[PET-OMAD-S (machine-learned potential)] AlInNSb (11-20) (R3m, #160), 3.8 Å thick film: surface energy γ = 0.32 J m-2
[TPSS] GaAl2As3 (100) (I-4m2, #119), 6.0 Å thick film (remark: doubtful: it includes the strain energy of another functional's geometry): surface energy γ = 0.73 J m-2
[GGA-PBE] FeB-type LaSi (010) (Pnma, #62), 7.9 Å thick film (remark: doubtful: it includes the strain energy of another functional's geometry): surface energy γ = 0.82 J m-2
[GGA-PBEsol] VO2(B) (C2/m, #12), (100) slab, 5.7 Å thick film (remark: doubtful: it includes the strain energy of another functional's geometry): surface energy γ = 0.53 J m-2
[GGA-PBEsol] CrB-type CaSi (001), 5.8 Å thick film: surface energy γ = 1.02 J m-2
[r²SCAN] FeSn2 (I4/mcm), (101) surface, 6.1 Å film (remark: not the ground state; doubtful: it includes the strain energy of another functional's geometry): surface energy γ = 0.69 J m-2
[r²SCAN] Ni2GeSi (P21), (100) surface, 9.2 Å film: surface energy γ = 0.58 J m-2
[PET-MAD-S 1.6 (machine-learned potential)] In3AsSb2 (100) (I-4m2, #119), 6.8 Å thick film: surface energy γ = 0.51 J m-2
[GGA-PBE] GaAlN2 (11-20) (P3m1, #156), 4.8 Å thick film: surface energy γ = 2.00 J m-2
[optB86b-vdW] Cu2Th (10-11) (P6/mmm, #191), 10.1 Å thick film (remark: doubtful: it includes the strain energy of another functional's geometry): surface energy γ = 1.45 J m-2
[DFT-LDA] Co2Mn (0001) (P-3m1, #164), 5.9 Å thick film (remark: doubtful): surface energy γ = 2.71 J m-2
[WC] Heusler SnFe2Ti (110) (Fm-3m, #225), 8.4 Å thick film (remark: doubtful: it includes the strain energy of another functional's geometry): surface energy γ = 2.28 J m-2
[GGA-PBEsol] AlIn2PSb2 (11-20) (P3m1, #156), 4.4 Å thick film: surface energy γ = 0.35 J m-2
[SevenNet-l3i5 (machine-learned potential)] Ta3Ge4Si2 (001) (C2, #5), 13.4 Å thick film: surface energy γ = 1.55 J m-2
[PET-MAD-S 1.6 (machine-learned potential)] Cu2BaPAs (100) (I4mm, #107), 8.2 Å thick film: surface energy γ = 0.76 J m-2
[rev-vdW-DF2] Ba2N (10-11) (R-3m, #166), 10.1 Å thick film (remark: doubtful: it includes the strain energy of another functional's geometry): surface energy γ = 0.33 J m-2